Calculated properties

We ran HSE06 on the (100) surface of RbH2PO2 (Pnma) (outermost layer H, subsurface RbPO2, from the bulk band edges) and found that its conduction band minimum below the vacuum level is 0.05 eV.
When Fe replacing Ge in LaInGeS4 (P21) is calculated with r2SCAN+rVV10 with HSE06 band edges, the unpaired-spin count for q = +1 is 3, the unpaired-spin count for q = 0 is 4, the unpaired-spin count for q = -1 is 5 and the unpaired-spin count for q = -2 is 4.
When an isolated Bi impurity in SrRuO3 (Pnma) is calculated with r²SCAN (remark: it replaces Sr; with a chemical potential of -5.52 eV for the replaced atom), the E_sol relative to the pure solute element is -0.48 eV.
When an oxygen–silicon divacancy in zircon-type ZrSiO4 is calculated with HSE06 (remark: v_O–v_Si can rearrange into a lower defect), the (2−/3−) triple acceptor level above the valence band is 5.76 eV and the (2−/3−) triple acceptor level below the conduction band is 0.69 eV.
We ran r2SCAN+rVV10 on the (110) surface of In2Se5 (I4/m) (outermost layer half a plane of Se, subsurface Se and In2Se2) and found that its out-of-plane displacement of outer selenium atoms (positive away from the slab centre) is -0.52 Å.
When a vacant F site in fluoborite (Mg3(BO3)F3) is calculated with HSE06, the (1+/0) donor level above the valence band is 5.16 eV, the (1+/0) donor level below the conduction band is 2.43 eV, the (0/1−) acceptor level above the valence band is 6.42 eV and the (0/1−) acceptor level below the conduction band is 1.17 eV.
We ran DD-RSH-CAM on Sr replacing Ag in AgCuCdSiTe4 (I-4) and found that its (1+/0) donor level above the valence band is 1.37 eV and its (1+/0) donor level below the conduction band is 0.01 eV.
When Cu migration by the interstitial mechanism in ZnSe (F-43m) (zinc-blende, charge +1) is calculated with r²SCAN, the 3D migration energy barrier E_m is 0.29 eV.
When N on S's site in HfS3 (Cmcm) (site 8g at 0.2 0.91 0.25) is calculated with r2SCAN+rVV10 with HSE06 band edges, the emission FWHM at 300 K for hole capture in charge state -1 is 0.40 eV.
We ran r²SCAN on paired C-on-W and W-on-C antisites in W2C (Pbcn) (charge: 0) (remark: ends as another defect, in which an exchanged atom lies far from the site that it was given) and found that its energy required to interchange two atoms on nearby lattice sites is 10.26 eV.
We ran r²SCAN on the (0001) surface of Zr5Al3C (P63/mcm) (outermost layer 2 Zr (out of Zr2C), subsurface Zr3Al3) and found that its workfunction is 3.12 eV.
We ran r²SCAN on the (100) surface of A15 Mo3Ga (outermost layer half a plane of Mo, subsurface Mo2Ga) and found that its workfunction is 4.33 eV.